compound, system, functional, remark, result
tetragonal Nb3B2 (110) contact to tetragonal InGaSb2 (100) [zincblende (110)], -, r2SCAN+rVV10 with HSE06 band edges, this method failed a lab check: a barrier's change between two metals on one substrate, barrier height ΦBn -0.19 eV; barrier height ΦBp 0.30 eV
KNb0.75Sb0.25O3/SrHfO3 on PrScO3(001), -, a dielectric-dependent hybrid + SOC, this method failed a lab check: barrier for electrons, barrier height for electrons going from KNb0.75Sb0.25O3 to SrHfO3 3.005 eV
orthorhombic Mo2C (010) on a hexagonal BaAl2O4 (0001) substrate, -, r2SCAN+rVV10, -, shortest interatomic distance across the interface 2.09 Å; interface dipole 1.15 eV
Sb (0001) bonded to InTaO4 (010), -, r2SCAN+rVV10 with HSE06 band edges, -, barrier height ΦBn 2.16 eV
In0.875Al0.125As0.9375P0.0625/ZnS0.0625Se0.4375Te0.5 on InP(110), -, HSE06 + SOC, this method failed a lab check: barrier for electrons, barrier height for electrons going from In0.875Al0.125As0.9375P0.0625 to ZnS0.0625Se0.4375Te0.5 0.740 eV
"a-HfSiO4–crystalline Ti3AlN4 interface, with 7 interfacial O atoms per nm²", -, r2SCAN meta-GGA, a learned potential made the glass; this method failed its lab check, "effective gate work function φm,eff 5.642 eV"
I41/amd MoB(001) on P42/mnm MgF2(100), -, r2SCAN+rVV10, -, shortest interatomic distance across the interface 2.22 Å; interface dipole -0.17 eV
O interstitial at the NiGe/Ge interface with NiGe(010) ∥ Ge(001), incorporated dose: 1.55x10^14 at/cm2, HSE06 hybrid DFT, another sort of site lies lower; an idealized interface; the same calculation in r2SCAN failed its lab check, E(interstitial in Ge interior) − E(main interface site) 0.40 eV; energy of an interstitial at the interface relative to the main interface site 0.00 eV; relative energy when substituting for Ge in the first NiGe atomic layer (main interface site = 0) -0.20 eV; ΔE (interstitial in NiGe interior minus main interface site) 1.91 eV
cubic Tl2PtCl6 (110) on a cubic SiC2N4 (110) substrate, -, r2SCAN+rVV10, -, interface separation energy 0.25 J m-2; shortest interatomic distance across the interface 2.14 Å; interface dipole 0.59 eV
Sr0.5Ca0.5HfO3/PbHfO3 on Sr0.5Ca0.5HfO3(001), -, a dielectric-dependent hybrid + SOC, -, barrier height for holes going from Sr0.5Ca0.5HfO3 to PbHfO3 -1.262 eV; calculated energy gap of Sr0.5Ca0.5HfO3 6.492 eV; calculated energy gap of PbHfO3 3.430 eV
Cl interstitial at the C49-TiSi2(021)/Si(110) interface, incorporated dose: 1.19x10^14 at/cm2, HSE06 hybrid DFT, another sort of site lies lower; the contact is strongly strained; an idealized interface; the same calculation in r2SCAN failed its lab check, E_seg (from bulk Si) -3.74 eV; segregation energy from bulk C49-TiSi2 -6.24 eV; ΔE_partition (Si → C49-TiSi2) 2.51 eV
orthorhombic AuSn4 (010) on a rhombohedral Ni3S2 (10-11) substrate, -, r2SCAN+rVV10, -, interface separation energy 0.98 J m-2; shortest interatomic distance across the interface 2.51 Å; work function of AuSn4 minus that of Ni3S2 -0.53 eV